r2SCAN run on LaSc2Ir9 (R-3m) finished: mean Bader atomic volume of lanthanum = 18.5 Å^3, mean Bader atomic volume of scandium = 10.8 Å^3, mean Bader atomic volume of iridium = 18.4 Å^3
r2SCAN+U+rVV10 run on Cl4 H1 Ni1 (P-1) finished: mean Bader atomic volume of nickel = 10.3 Å^3, mean Bader atomic volume of hydrogen = 3.9 Å^3, mean Bader atomic volume of chlorine = 28.2 Å^3
r2SCAN run on Au2 Rh1 Zn1 (P4/mmm) finished: mean Bader atomic volume of rhodium = 15.9 Å^3, mean Bader atomic volume of gold = 17.6 Å^3, mean Bader atomic volume of zinc = 11.1 Å^3
r2SCAN run on Pt5Zn6 (Immm) finished: mean Bader atomic volume of platinum = 19.2 Å^3, mean Bader atomic volume of zinc = 11.3 Å^3
r2SCAN+rVV10 run on (NH4)2C6O8N6 (C2/m) finished: mean Bader atomic volume of carbon = 8.4 Å^3, mean Bader atomic volume of hydrogen = 2.5 Å^3, mean Bader atomic volume of oxygen = 14.8 Å^3, mean Bader atomic volume of nitrogen = 10.7 Å^3
r2SCAN+U run on Na2 Np1 O3 (C2/m) finished: mean Bader atomic volume of sodium = 8.6 Å^3, mean Bader atomic volume of neptunium = 16.7 Å^3, mean Bader atomic volume of oxygen = 17.1 Å^3
r2SCAN+rVV10 run on C18H12N2O2 (P-1) finished: mean Bader atomic volume of carbon = 10.0 Å^3, mean Bader atomic volume of hydrogen = 5.9 Å^3, mean Bader atomic volume of oxygen = 16.6 Å^3, mean Bader atomic volume of nitrogen = 12.9 Å^3
r2SCAN+rVV10 run on Rb2NaTlBr4 (P2/m) finished: mean Bader atomic volume of rubidium = 29.0 Å^3, mean Bader atomic volume of sodium = 10.8 Å^3, mean Bader atomic volume of thallium = 32.5 Å^3, mean Bader atomic volume of bromine = 45.3 Å^3